gas-phase DI channel e⁻ + RhClBr → 2e⁻ + RhCl⁺ + Br by PBE0-D3(BJ)//ωB97X-D3(BJ) (remark: not checked against measurements) => E$_{th}$ (thermochemical, 0 K) 11.64 eV